Calculated properties

Q: What does PBEsol on rescaled r2SCAN geometries give for Cl in an interstitial position (Cl_i) in Mo (Im-3m) (p(HCl) = p(H2) = 1 bar, assuming no compound formation) (remark: not checked against measurements)?
A: The common logarithm of the equilibrium Cl-to-host atom ratio in solid solution at 100 °C is -95.8, the common logarithm of the equilibrium Cl-to-host atom ratio in solid solution at 400 °C is -55.2 and the common logarithm of the equilibrium Cl-to-host atom ratio in solid solution at 800 °C is -36.3.

Q: What does r2SCAN ΔSCF on r2SCAN+rVV10 geometries give for an In atom (in C2H6In; bonded to 2 C, and to 2 N of the surface) of reacted InMe3 (split into C2H6In (on N) and CH3 (on Si)) on amorphous Si3N4 with NH2 and NH surface densities of 4.3 and 4.3 nm⁻², respectively (surface concentration Γ = 0.86 nm⁻²) (remark: its lab check passed, but had no case like this; one small patch, and a learned potential made the glass; the surface is metastable, as it has a lower form; its calibration, in a metal, may not carry over; other products may be lower)?
A: The In 3d5/2 binding energy (referenced to the vacuum level of the adsorbate-free surface, calibrated to one measured line) is 449.05 eV.

Task: estimate the rev-vdW-DF2 on r2SCAN+rVV10 geometries result for one Cl2 molecule in phosphosilicate glass with one P to eight Si (modelled as Si32P4O74) (remark: not checked against measurements; the glass is a bond-switching model; in some cells what the saddle joins is unconfirmed, or the top is approximate, as no saddle converged, or the gas only turns or shifts at the saddle).
Answer: median permeation barrier over 5 cells (highest point on the lowest-barrier path through the glass, relative to the free gas) 1.40 eV and activation energy for diffusion, from the most stable site to the top of the easiest path through the glass (median of 5 cells) 1.69 eV

Q: What does HSE give for an O vacancy with added N near the interface of amorphous HfO2 on amorphous In2O3 (0.0 Å into the amorphous HfO2 from interface 1) (remark: one site in one model; one charge is only metastable; this method missed its lab check)?
A: The +1/0 trap level above the valence band edge of amorphous In2O3 is 2.06 eV.